First-principles data

* Si₂Ge≡Ge• centre near the SiO2/relaxed Si0.5Ge0.5(001) interface, 0.9 Å into the Si0.5Ge0.5 from interface 1, total charge 0, reaction: Ge• + HF → Ge-F + H: HSE06 (remark: one path at one site in one model; the released atom ends up bonded, not free; the products have a lower arrangement; not checked against measurements) reverse barrier 0.92 eV, reaction energy (final less initial state) 0.41 eV
* gaseous HfCl4(SMe2)⁺, doublet, cation of: tetrachloro(dimethyl sulfide)hafnium: ωB97X-D3(BJ) Hirshfeld charge on the Hf atom 0.67 e, least positive Hirshfeld charge on one Cl atom -0.14 e, most positive Hirshfeld charge on one Cl atom -0.10 e, Hirshfeld charge on the dimethyl sulfide ligand 0.82 e, Hirshfeld spin population on the Hf atom 0.01, lowest Hirshfeld spin population on one Cl atom 0.00
* amorphous Al2O3 with 7.2 OH per nm², reaction O-H* + SiH3Me → O-SiH2Me* + H2 (SiH3Me = methylsilane), 1.11 nm² cell, gas at 10 Pa: transition-state theory on rev-vdW-DF2//r²SCAN+rVV10 (remark: this method missed its lab check on sticking probabilities; a higher saddle may lie on the way; includes a surface proton's move; one patch of a glass that a learned potential made; other bonds change too; the slab has a lower form) log10 of the net rate per site in s⁻¹, ignoring competing reactions (150 °C) -4.7, log10 of the net rate per site in s⁻¹, ignoring competing reactions (250 °C) -4.0, log10 of the net rate per site in s⁻¹, ignoring competing reactions (350 °C) -3.5, log10 of the net rate per site in s⁻¹, ignoring competing reactions (450 °C) -3.1
* polar orthorhombic (Pca21) Hf0.5Zr0.5O2 with Ti on 25% of the cation sites, stress-free, one quasi-random Hf12Zr12Ti8O64 cell, uniform polarization reversal with oxygen crossing the cation planes, through Pbcm: LDA (remark: the same calculation in r2SCAN+rVV10 missed its lab check; real films switch at far lower fields) intrinsic coercive field from the path's steepest slope (forward) 13.9 MV/cm, intrinsic coercive field from the path's steepest slope (backward) 13.7 MV/cm
* acid ionization [NbOF2(OH)(H2O)2](aq) ⇌ H⁺(aq) + [NbOF2(OH)2(H2O)]⁻(aq): r²SCAN-D4/SMD//B3LYP-D4 with 12 explicit outer waters (remark: the same calculation in ωB97M-V/SMD missed its lab check; the method's mean absolute error on like measurements is 2.6 log units) pKa at 25 °C 2.2
* low-cristobalite SiO2(101) (single-silanol coverage: 4.9 nm⁻²), band of the O-H stretch of weakly hydrogen-bonded OH bonded to Si (one mode per cell) at the reacting site after the step O-MoCl4* + H2O → O-MoCl3(OH)* + HCl (earlier: MoCl5 binds at O-H and loses Cl as HCl), computational cell 1.6 nm² in area: PBEsol (remark: such values missed their lab check in r2SCAN+rVV10; the product may have lower forms) harmonic wavenumber 3304 cm-1
* Ca2HfO4 member of the Ruddlesden-Popper homologous series, (001) film, ε_biaxial = -2%, SG Pbca, ideal RP axes a ≤ b: LDA (remark: the same calculation in PBEsol on the r2SCAN+rVV10 structure missed its lab check) optical permittivity along a 4.11, optical permittivity along b 4.11, optical permittivity along c 4.05
* gas-phase dissociative ionization e⁻ + Pt(cod) → Pt + cod⁺ + 2 e⁻, cod: 1,5-cyclooctadiene: ωB97M-V//ωB97X-D3(BJ) (remark: not checked against measurements; a ground state's spin is unsure) thermochemical threshold energy at 0 K 10.77 eV